Q: What does DFT-r2SCAN give for Ir$_{7}$La$_{2}$ (R-3m)?
A: The interband ε$_{2}$ at 0.5 eV is 125, the interband ε$_{2}$ at 0.75 eV is 64, the interband ε$_{2}$ at 1 eV is 49, the interband ε$_{2}$ at 1.25 eV is 43, the interband ε$_{2}$ at 1.5 eV is 43 and the interband ε$_{2}$ at 2 eV is 32.

Q: What does r2SCAN+rVV10 give for La$_{2}$SbN (P4/nmm)?
A: The interband ε$_{2}$ at 3 eV is 9.7 and the interband ε$_{2}$ at 5 eV is 9.0.

Task: estimate the DFT-r2SCAN result for InAuCuRh (Pmmm).
Answer: interband ε$_{2}$ at 0.5 eV 62, interband ε$_{2}$ at 0.75 eV 37, interband ε$_{2}$ at 1 eV 28, interband ε$_{2}$ at 1.25 eV 25, interband ε$_{2}$ at 1.5 eV 21 and interband ε$_{2}$ at 2 eV 15

Task: estimate the DFT-r2SCAN result for Pd6GeSi2 (P-62m).
Answer: interband ε$_{2}$ at 3 eV 13 and interband ε$_{2}$ at 5 eV 7.8

Q: What does DFT-r2SCAN give for Ir$_{2}$La$_{3}$Ca$_{2}$ (C2/m)?
A: The interband ε$_{2}$ at 3 eV is 11 and the interband ε$_{2}$ at 5 eV is 6.5.

Task: estimate the DFT-r2SCAN result for Cu$_{2}$RuSc (P4/mmm).
Answer: interband ε$_{2}$ at 3 eV 18 and interband ε$_{2}$ at 5 eV 8.7

Task: estimate the DFT-r2SCAN result for InRhNiTi (F-43m).
Answer: interband ε$_{2}$ at 3 eV 21 and interband ε$_{2}$ at 5 eV 7.2

Task: estimate the DFT-r2SCAN result for MnNiSb2 (P-3m1).
Answer: interband ε$_{2}$ at 3 eV 13 and interband ε$_{2}$ at 5 eV 8.5

Q: What does DFT-r2SCAN give for Ga$_{2}$Ca$_{3}$ (C2/c)?
A: The interband ε$_{2}$ at 0.5 eV is 34, the interband ε$_{2}$ at 0.75 eV is 31, the interband ε$_{2}$ at 1 eV is 23, the interband ε$_{2}$ at 1.25 eV is 30, the interband ε$_{2}$ at 1.5 eV is 31 and the interband ε$_{2}$ at 2 eV is 13.

Q: What does DFT-r2SCAN give for PdCa$_{2}$SrN (P4/mmm)?
A: The interband ε$_{2}$ at 3 eV is 9.0 and the interband ε$_{2}$ at 5 eV is 2.3.

Q: What does DFT-r2SCAN give for Ir$_{2}$RhW$_{2}$B$_{5}$ (Imm2)?
A: The interband ε$_{2}$ at 3 eV is 19 and the interband ε$_{2}$ at 5 eV is 12.

Task: estimate the DFT-r2SCAN result for V4InGaC2 (P-6m2).
Answer: interband ε$_{2}$ at 3 eV 14 and interband ε$_{2}$ at 5 eV 12

Task: estimate the DFT-r2SCAN result for CoPt3 (Cmmm).
Answer: interband ε$_{2}$ at 0.5 eV 73, interband ε$_{2}$ at 0.75 eV 56, interband ε$_{2}$ at 1 eV 59, interband ε$_{2}$ at 1.25 eV 47, interband ε$_{2}$ at 1.5 eV 35 and interband ε$_{2}$ at 2 eV 23

Q: What does r2SCAN+rVV10 give for PbTl$_{2}$S$_{2}$ (P-3m1)?
A: The interband ε$_{2}$ at 3 eV is 15 and the interband ε$_{2}$ at 5 eV is 8.3.

Q: What does DFT-r2SCAN give for DyCuAl (P-62m)?
A: The interband ε$_{2}$ at 3 eV is 13 and the interband ε$_{2}$ at 5 eV is 6.8.

Q: What does DFT-r2SCAN give for InPd$_{6}$NaO$_{8}$ (Pm-3)?
A: The interband ε$_{2}$ at 0.5 eV is 13, the interband ε$_{2}$ at 0.75 eV is 6.8, the interband ε$_{2}$ at 1 eV is 6.9, the interband ε$_{2}$ at 1.25 eV is 12, the interband ε$_{2}$ at 1.5 eV is 9.9 and the interband ε$_{2}$ at 2 eV is 11.

Q: What does DFT-r2SCAN give for Zr3Rh7Si4 (C2/m)?
A: The interband ε$_{2}$ at 0.5 eV is 69, the interband ε$_{2}$ at 0.75 eV is 39, the interband ε$_{2}$ at 1 eV is 34, the interband ε$_{2}$ at 1.25 eV is 30, the interband ε$_{2}$ at 1.5 eV is 30 and the interband ε$_{2}$ at 2 eV is 24.

Q: What does DFT-r2SCAN give for Zn$_{8}$Pt$_{2}$Ir (Immm)?
A: The interband ε$_{2}$ at 0.5 eV is 57, the interband ε$_{2}$ at 0.75 eV is 38, the interband ε$_{2}$ at 1 eV is 23, the interband ε$_{2}$ at 1.25 eV is 19, the interband ε$_{2}$ at 1.5 eV is 19 and the interband ε$_{2}$ at 2 eV is 17.

Task: estimate the DFT-r2SCAN result for Sn$_{4}$IrRuMg$_{2}$ (Amm2).
Answer: interband ε$_{2}$ at 3 eV 17 and interband ε$_{2}$ at 5 eV 11

Q: What does DFT-r2SCAN give for Al$_{6}$Ga$_{2}$Ni (P-62m)?
A: The interband ε$_{2}$ at 0.5 eV is 55, the interband ε$_{2}$ at 0.75 eV is 52, the interband ε$_{2}$ at 1 eV is 52, the interband ε$_{2}$ at 1.25 eV is 42, the interband ε$_{2}$ at 1.5 eV is 52 and the interband ε$_{2}$ at 2 eV is 41.

Q: What does DFT-r2SCAN give for GdNi5 (P6/mmm)?
A: The interband ε$_{2}$ at 3 eV is 12 and the interband ε$_{2}$ at 5 eV is 7.2.

Task: estimate the DFT-r2SCAN result for TiLaAsO$_{2}$ (Cmcm).
Answer: interband ε$_{2}$ at 3 eV 11 and interband ε$_{2}$ at 5 eV 5.4

Task: estimate the DFT-r2SCAN result for Co$_{3}$Fe$_{5}$ (P4/mmm).
Answer: interband ε$_{2}$ at 3 eV 18 and interband ε$_{2}$ at 5 eV 4.8

Task: estimate the DFT-r2SCAN result for Ga$_{4}$Sc$_{3}$ (I4/mmm).
Answer: interband ε$_{2}$ at 3 eV 11 and interband ε$_{2}$ at 5 eV 12

Task: estimate the DFT-r2SCAN result for NiCo2S4 (Fd-3m).
Answer: interband ε$_{2}$ at 3 eV 11 and interband ε$_{2}$ at 5 eV 3.9

Q: What does DFT-r2SCAN give for SnPt$_{2}$SrSb (P2$_{1}$/m)?
A: The interband ε$_{2}$ at 3 eV is 7.8 and the interband ε$_{2}$ at 5 eV is 7.2.

Task: estimate the DFT-r2SCAN result for CaNi2Ga2 (I4/mmm).
Answer: interband ε$_{2}$ at 0.5 eV 72, interband ε$_{2}$ at 0.75 eV 38, interband ε$_{2}$ at 1 eV 25, interband ε$_{2}$ at 1.25 eV 22, interband ε$_{2}$ at 1.5 eV 18 and interband ε$_{2}$ at 2 eV 12

Q: What does r2SCAN+rVV10 give for Hg$_{4}$Te$_{2}$SeS (I-42m)?
A: The interband ε$_{2}$ at 0.5 eV is 4.7, the interband ε$_{2}$ at 0.75 eV is 4.5, the interband ε$_{2}$ at 1 eV is 4.4, the interband ε$_{2}$ at 1.25 eV is 4.5, the interband ε$_{2}$ at 1.5 eV is 5.1 and the interband ε$_{2}$ at 2 eV is 8.5.

Task: estimate the DFT-r2SCAN result for Sn$_{3}$CoSc (Cmmm).
Answer: interband ε$_{2}$ at 0.5 eV 22, interband ε$_{2}$ at 0.75 eV 12, interband ε$_{2}$ at 1 eV 13, interband ε$_{2}$ at 1.25 eV 18, interband ε$_{2}$ at 1.5 eV 23 and interband ε$_{2}$ at 2 eV 23

Task: estimate the DFT-r2SCAN result for LaMnGa6 (P4/mmm).
Answer: interband ε$_{2}$ at 3 eV 19 and interband ε$_{2}$ at 5 eV 8.4

Q: What does DFT-r2SCAN give for Zr$_{7}$Mg (Fm-3m)?
A: The interband ε$_{2}$ at 0.5 eV is 91, the interband ε$_{2}$ at 0.75 eV is 58, the interband ε$_{2}$ at 1 eV is 35, the interband ε$_{2}$ at 1.25 eV is 34, the interband ε$_{2}$ at 1.5 eV is 31 and the interband ε$_{2}$ at 2 eV is 17.

Q: What does DFT-r2SCAN give for Ag$_{2}$LaBa (P2$_{1}$/m)?
A: The interband ε$_{2}$ at 3 eV is 6.7 and the interband ε$_{2}$ at 5 eV is 4.5.